Calculated properties

compound	symmetry	observed	theory	refractive index	birefringence
Cu$_3$Ta$_7$O$_{19}$	No. 176	-	r²SCAN+U, of the electrons alone, at long wavelengths	2.394	0.062
Cu$_2$Ti$_3$Nb$_2$O$_{12}$	No. 14	-	HSE06, of the electrons alone, at long wavelengths	2.264	0.138
tetragonal hafnium oxide	-	HfO2 (phase not stated): refractive index 1.95 (infrared)	PBEsol, of the electrons alone, at long wavelengths	2.276	0.112
ordered Zr$_{0.75}$Ti$_{0.25}$NbO$_3$N	No. 1	-	HSE06, of the electrons alone, at long wavelengths	2.539	0.211
CuHgTeI	Pmma	-	HSE06+D3, of the electrons alone, at long wavelengths	2.647	0.324
CuVMoO$_6$	No. 5	-	PBEsol+U, of the electrons alone, at long wavelengths	3.234	0.812
NiTa$_2$O$_6$ (nickel tantalate)	No. 60	-	HSE06, on the structure from r²SCAN+U, of the electrons alone, at long wavelengths	2.200	0.039
LaRhWO6	C2/m	-	r²SCAN+U, of the electrons alone, at long wavelengths	2.569	0.065
CsCuZnTiSe$_4$	No. 7	-	HSEsol, of the electrons alone, at long wavelengths	2.133	0.450
NdGdO$_3$	No. 33	-	HSE06, on the structure from r²SCAN, of the electrons alone, at long wavelengths	2.008	0.052
CaFe$_3$Ti$_4$O$_{12}$	No. 146	-	HSE06, on the structure from r²SCAN+U, of the electrons alone, at long wavelengths	2.402	0.013
CoGeNb2O8	C2/m	-	HSE06, on the structure from r²SCAN+U, of the electrons alone, at long wavelengths	2.224	0.287
KBiTa$_4$O$_4$F$_{16}$	No. 34	-	r²SCANh, of the electrons alone, at long wavelengths	1.584	0.243
NaGdTiMoO$_6$	No. 4	-	HSE06, on the structure from r²SCAN+U, of the electrons alone, at long wavelengths	2.565	0.295
YTiRuO$_6$	No. 31	-	PBEsol+U, on the structure from r²SCAN, of the electrons alone, at long wavelengths	3.042	0.494
ordered LaGa$_{1.5}$Al$_{0.5}$N$_3$	No. 1	-	PBEsol, of the electrons alone, at long wavelengths	2.596	0.102
MnTi2O5	Cmcm	-	HSE06, on the structure from r²SCAN+U, of the electrons alone, at long wavelengths	2.188	0.114
K3Li4Lu7SnO16	R3m	-	HSE06, of the electrons alone, at long wavelengths	1.785	0.190
MnVO$_3$	No. 9	-	HSE06, on the structure from r²SCAN+U, of the electrons alone, at long wavelengths	2.553	0.262
Ag$_3$Ir$_5$S$_9$	No. 148	-	HSE06, of the electrons alone, at long wavelengths	3.244	0.213
Cs$_7$Lu$_3$Ga$_4$HfO$_{16}$	No. 81	-	r²SCANh, of the electrons alone, at long wavelengths	1.721	0.000
columbite nickel niobate	-	-	HSE06, on the structure from r²SCAN+U, of the electrons alone, at long wavelengths	2.229	0.114
Ti$_4$Ta$_2$O$_{13}$	No. 46	-	r²SCANh, of the electrons alone, at long wavelengths	2.504	0.143
GdTiMoO6	Pmc21	-	PBEsol+U, on the structure from r²SCAN+U, of the electrons alone, at long wavelengths	2.595	0.392
MnTi$_2$O$_6$	No. 136	-	PBEsol+U, of the electrons alone, at long wavelengths	2.980	0.250
CrNbO4	P2/c	-	HSE06, on the structure from r²SCAN+U, of the electrons alone, at long wavelengths	2.327	0.112
ZrMo$_8$O$_{26}$	No. 2	-	r²SCAN, of the electrons alone, at long wavelengths	2.325	0.366
Rb$_3$Bi$_2$SbF$_{12}$	No. 33	-	r²SCAN, of the electrons alone, at long wavelengths	1.613	0.039
Cu$_2$(BF$_4$)F$_3$	No. 2	-	HSE06, on the structure from r²SCAN+U+rVV10, of the electrons alone, at long wavelengths	1.448	0.087
Pb4La4Ti7O24	P1	-	r²SCANh, of the electrons alone, at long wavelengths	2.404	0.103
Bi2Ti2O7	Ima2	-	r²SCANh, of the electrons alone, at long wavelengths	2.423	0.041
GaVO$_4$ (gallium vanadate)	No. 13	-	HSEsol, of the electrons alone, at long wavelengths	1.729	0.049